K2AcAlSe4 (#10) was studied in DFT (r2SCAN), where its wavenumber of the lowest-lying optical phonon at the Brillouin zone centre (negative if imaginary) equals -82.68 cm^-1.
Within SevenNet-0 (machine-learned potential), Y3Ru2Ni (#123) (+2% biaxial strain in the (110) plane) is found to have a wavenumber of the lowest-lying optical phonon at the Brillouin zone centre (negative if imaginary) of 54.39 cm^-1.
Within r2SCAN+D3(BJ), TaWSe3Te (P3m1) (+4.5% shear strain between [0001] and [1-100]) is found to have a wavenumber of the lowest-lying optical phonon at the Brillouin zone centre (negative if imaginary) of 15.97 cm^-1.
Within DFT (r2SCAN), SrCdO2 (#152) (on the lattice of SrZnO2) is found to have a wavenumber of the lowest-lying optical phonon at the Brillouin zone centre (negative if imaginary) of -80.79 cm^-1, a relative permittivity εr (electronic contribution, averaged over directions) of 4.155, a zero-frequency electronic refractive index (directional average) of 2.038 and a Δn (ne − no) of -0.009.
Bi2S3 (#167) (+1.6% uniaxial strain along [0001]) was studied in SevenNet-0 (machine-learned potential), where its wavenumber of the lowest-lying optical phonon at the Brillouin zone centre (negative if imaginary) equals 19.50 cm^-1.
Within DFT (r2SCAN), CoPtF6 (#148) (-0.8% biaxial strain in the (10-10) plane) is found to have a wavenumber of the lowest-lying optical phonon at the Brillouin zone centre (negative if imaginary) of 152.2 cm^-1.
Within MACE-MPA-0 (machine-learned potential), Cu2Lu2STe3 (#5) (on the lattice of Cu2In2STe3) is found to have a wavenumber of the lowest-lying optical phonon at the Brillouin zone centre (negative if imaginary) of 16.69 cm^-1.
Within DFT-PBEsol, NbIr3 (Pm-3m) (+3% uniaxial strain along [111]) is found to have a wavenumber of the lowest-lying optical phonon at the Brillouin zone centre (negative if imaginary) of 116.5 cm^-1.
Within DFT (r2SCAN), RbLaSeTe (#160) is found to have a wavenumber of the lowest-lying optical phonon at the Brillouin zone centre (negative if imaginary) of 63.54 cm^-1, a mean κ_lat (T = 300 K) of 1.964 W/(m K), a basal-plane (⊥ c) lattice thermal conductivity at room temperature of 2.349 W/(m K), a c-axis phonon thermal conductivity κph at room temperature of 1.195 W/(m K) and an average κL at room temperature (isotopically pure) of 1.985 W/(m K).
Bi2Ti4O11 (C2/m) was studied in PET-OMAD-S (machine-learned potential), where its wavenumber of the lowest-lying optical phonon at the Brillouin zone centre (negative if imaginary) equals -26.23 cm^-1.
BaSnS3 (#167) was studied in MACE-MPA-0 (machine-learned potential), where its wavenumber of the lowest-lying optical phonon at the Brillouin zone centre (negative if imaginary) equals 26.38 cm^-1.
Within rVV10, ZrTi2Se6 (#148) (+4.5% biaxial strain in the (0001) plane) is found to have a wavenumber of the lowest-lying optical phonon at the Brillouin zone centre (negative if imaginary) of 15.01 cm^-1.
BaNaAuF6 (#5) was studied in HSE03, where its wavenumber of the lowest-lying optical phonon at the Brillouin zone centre (negative if imaginary) equals 32.87 cm^-1.
Li2CaCd2Te4 (C2/m) was studied in DFT (r2SCAN), where its wavenumber of the lowest-lying optical phonon at the Brillouin zone centre (negative if imaginary) equals 37.40 cm^-1, its relative permittivity εr (electronic contribution, averaged over directions) equals 6.153 and its zero-frequency electronic refractive index (directional average) equals 2.481.
Within DFT-PBEsol, La2EuCaMg2 (#139) is found to have a wavenumber of the lowest-lying optical phonon at the Brillouin zone centre (negative if imaginary) of 49.65 cm^-1.
TiNbAl4 (#216) was studied in hybrid DFT (HSE06), where its wavenumber of the lowest-lying optical phonon at the Brillouin zone centre (negative if imaginary) equals 117.0 cm^-1.
Within hybrid DFT (HSE06), PbWO3 (#221) is found to have a wavenumber of the lowest-lying optical phonon at the Brillouin zone centre (negative if imaginary) of 52.28 cm^-1.
Within PET-MAD-S 1.6 (machine-learned potential), ordered Cs0.75Rb0.25Au (#221) is found to have a wavenumber of the lowest-lying optical phonon at the Brillouin zone centre (negative if imaginary) of 18.70 cm^-1.
Within DFT-PBEsol, Ir2AlSi (#225) is found to have a wavenumber of the lowest-lying optical phonon at the Brillouin zone centre (negative if imaginary) of 119.2 cm^-1.
Within rVV10, H2Sn2SOI2 (#8) is found to have a wavenumber of the lowest-lying optical phonon at the Brillouin zone centre (negative if imaginary) of -38.01 cm^-1.
Within HSE06+D3, C2N2 (#61) is found to have a wavenumber of the lowest-lying optical phonon at the Brillouin zone centre (negative if imaginary) of 39.09 cm^-1.
Within DFT (r2SCAN), Zn7S2Se3Te2 (#160) is found to have a wavenumber of the lowest-lying optical phonon at the Brillouin zone centre (negative if imaginary) of 28.19 cm^-1.
Within rVV10, WTiSe3Te (#156) (-1.5% biaxial strain in the (0001) plane) is found to have a wavenumber of the lowest-lying optical phonon at the Brillouin zone centre (negative if imaginary) of 12.63 cm^-1.
Within DFT (r2SCAN), Al2NP (#26) (at 4 GPa) is found to have a wavenumber of the lowest-lying optical phonon at the Brillouin zone centre (negative if imaginary) of 143.2 cm^-1, a mean κ_lat (T = 300 K) of 67.62 W/(m K) and an average κL at room temperature (isotopically pure) of 67.63 W/(m K).
GaAlBAs3 (#156) (at 5 GPa) was studied in DFT (r2SCAN), where its wavenumber of the lowest-lying optical phonon at the Brillouin zone centre (negative if imaginary) equals 57.92 cm^-1, its mean κ_lat (T = 300 K) equals 35.80 W/(m K), its basal-plane (⊥ c) lattice thermal conductivity at room temperature equals 39.58 W/(m K), its c-axis phonon thermal conductivity κph at room temperature equals 28.26 W/(m K) and its average κL at room temperature (isotopically pure) equals 36.47 W/(m K).
CoPdNi2N (#123) was studied in HSE12s, where its wavenumber of the lowest-lying optical phonon at the Brillouin zone centre (negative if imaginary) equals 120.9 cm^-1.
AcInTe2 (#11) was studied in DFT-PBEsol, where its wavenumber of the lowest-lying optical phonon at the Brillouin zone centre (negative if imaginary) equals 44.49 cm^-1, its relative permittivity εr (electronic contribution, averaged over directions) equals 14.52 and its zero-frequency electronic refractive index (directional average) equals 3.810.
Zr2VFe3 (#166) (at 16 GPa) was studied in MACE-MPA-0 (machine-learned potential), where its wavenumber of the lowest-lying optical phonon at the Brillouin zone centre (negative if imaginary) equals 126.9 cm^-1.
Within SevenNet-0 (machine-learned potential), L12 Fe3Ge (-1% uniaxial strain along [111]) is found to have a wavenumber of the lowest-lying optical phonon at the Brillouin zone centre (negative if imaginary) of 67.13 cm^-1.
Within DFT-PBEsol, 15R-SiC (+0.8% biaxial strain in the (11-20) plane) is found to have a wavenumber of the lowest-lying optical phonon at the Brillouin zone centre (negative if imaginary) of 160.4 cm^-1.
Within PET-OMat-S (machine-learned potential), CdLa2VO6 (R-3) is found to have a wavenumber of the lowest-lying optical phonon at the Brillouin zone centre (negative if imaginary) of -79.97 cm^-1.
Within DFT-PBEsol, Pd2In3 (#164) (+1.2% uniaxial strain along [0001]) is found to have a wavenumber of the lowest-lying optical phonon at the Brillouin zone centre (negative if imaginary) of 91.50 cm^-1.